Calculated properties

[PET-OMat-S (machine-learned potential)] UFeC2 (P4/nmm), Lu substituting for U, 1 in 8: substitution energy = -0.39 eV
[DFT-PBEsol] NbMoRu6 (P4/mmm), Zr substituting for Nb, 1 in 4: substitution energy = -0.06 eV
[MACE-MPA-0 (machine-learned potential)] SrMg2InGe (I4mm, tetragonal), Au-on-Mg substitution, 1 in every 10 substituted: substitution energy = -0.35 eV
[PET-OMat-S (machine-learned potential)] Cu3Au-type MnNi3, Si-on-Ni substitution, 1 in every 24 substituted: substitution energy = -1.27 eV
[DFT-PBEsol] Zr2Ru3In (P4/mmm, tetragonal), Ni-on-Ru substitution (next to 6 Ru and 8 Zr), 1 in every 12 substituted: substitution energy = 0.41 eV
[DFT-PBEsol] Ca2Rh3Ni (R-3m), Mn substituting for Ni, 1 in 4: substitution energy = 0.26 eV
[hybrid DFT (HSE06)] monoclinic gallium sesquisulfide, Ge-on-Ga substitution (site 2 of 2), 1 in every 12 substituted (remark: doubtful: it includes the strain energy of another functional's geometry): substitution energy = 2.42 eV
[DFT-PBEsol] Hf5Rh4Zn (P4/mmm, tetragonal), Nb-on-Hf substitution (site 1 of 3), 1 in every 20 substituted (remark: doubtful): substitution energy = 1.19 eV
[r²SCAN+rVV10] TiFePt2 (P4/mmm, tetragonal), Ni-on-Fe substitution, 1 in every 8 substituted (remark: doubtful): substitution energy = -0.05 eV
[hybrid DFT (HSE06)] HfNb2Mo3 (P4/mmm, tetragonal), Sc-on-Nb substitution, 1 in every 8 substituted: substitution energy = 1.48 eV
[hybrid DFT (HSE06)] FeB-type titanium monosilicide (Pnma, orthorhombic), Ag-on-Si substitution, 1 in every 16 substituted: substitution energy = 2.88 eV
[hybrid DFT (HSE06)] Ti2Rh (I4/mmm), Mn substituting for Ti, 1 in 18: substitution energy = 0.90 eV
[DFT (r2SCAN)] stannite CZGSe (I-42m, tetragonal), Ti-on-Cu substitution, 1 in every 8 substituted: substitution energy = -0.41 eV
[r²SCAN+rVV10] niobium diarsenide (C2/m, monoclinic), Li-on-As substitution (8-fold site), 1 in every 24 substituted: substitution energy = 2.33 eV
[DFT (r2SCAN)] BaPd3Ga2 (P6/mmm), Au substituting for Pd, 1 in 18: substitution energy = 0.70 eV
[DFT (LDA)] Al3N2P (Cm, monoclinic), Si-on-Al substitution (site 5 of 6), 1 in every 36 substituted (remark: doubtful: it includes the strain energy of another functional's geometry): substitution energy = 0.98 eV
[MS0] HgSbP (P3m1, trigonal), Bi-on-Sb substitution, 1 in every 9 substituted: substitution energy = 0.14 eV
[PET-MAD-S 1.6 (machine-learned potential)] YSc2 (P-3m1), Zr substituting for Y, 1 in 9: substitution energy = 0.05 eV
[DFT-PBEsol] CaNi4Au8 (C2/m), Cu substituting for Au (14-fold site), 1 in 16: substitution energy = 0.26 eV
[GAM] vesignieite BaH2Cu3V2O10 (C2/m, monoclinic), S-on-O substitution (site 1 of 4), 1 in every 20 substituted (remark: not the ground state; doubtful: it includes the strain energy of another functional's geometry): substitution energy = 1.69 eV
[SevenNet-0 (machine-learned potential)] TaNb6C3N4 (Cm, monoclinic), F-on-N substitution (site 4 of 4), 1 in every 12 substituted: substitution energy = -0.89 eV
[DFT (LDA)] In4Al3P2As5 (Cm, monoclinic), Sn-on-As substitution (site 1 of 5), 1 in every 15 substituted (remark: doubtful: it includes the strain energy of another functional's geometry): substitution energy = 1.84 eV
[DFT-PBEsol] LaCuO3 (R-3c), Mg substituting for La, 1 in 8: substitution energy = 4.87 eV
[PET-OMat-S (machine-learned potential)] Zr5Al3N (P63/mcm, hexagonal), Ga-on-Al substitution, 1 in every 12 substituted: substitution energy = -0.39 eV
[hybrid DFT (HSE06)] TiMo3N4 (P63/mmc), S substituting for N (next to 6 Mo), 1 in 16 (remark: doubtful: it includes the strain energy of another functional's geometry): substitution energy = 1.72 eV
[PET-OMAD-S (machine-learned potential)] YGa2Sb (P4/mmm, tetragonal), As-on-Sb substitution, 1 in every 8 substituted: substitution energy = -0.16 eV
[r²SCAN+SOC] Nb3S4 (P63/m, hexagonal), Ti-on-Nb substitution, 1 in every 12 substituted (remark: doubtful: it includes the strain energy of another functional's geometry): substitution energy = -0.70 eV
[DFT (r2SCAN)] InGa4As4Sb (Imm2, orthorhombic), Se-on-Sb substitution, 1 in every 5 substituted (remark: doubtful): substitution energy = -0.40 eV
[DFT (r2SCAN)] Zn2AlNO2 (Cmc21, orthorhombic), Ga-on-Al substitution, 1 in every 6 substituted: substitution energy = 2.40 eV
[vdW-DF-C09] Hf2TaS5Te (P1, triclinic), N-on-S substitution (site 2 of 5), 1 in every 20 substituted (remark: doubtful: it includes the strain energy of another functional's geometry): substitution energy = 0.28 eV
[hybrid DFT (HSE06)] In6AlPSb6 (P1), Hg substituting for In (site 3 of 3), 1 in 12: substitution energy = 1.08 eV
[MACE-MPA-0 (machine-learned potential)] BaCu2Al3 (Cmcm, orthorhombic), Au-on-Cu substitution, 1 in every 8 substituted: substitution energy = -0.61 eV